We ran PBE on Au3K2RbSb2 [R3m, No. 160] (remark: doubtful: it includes the strain energy of another functional's geometry) and found that its energy of mixing from Rb3Au3Sb2 and K3Au3Sb2 in the R-3m structure is 10.37 meV/atom.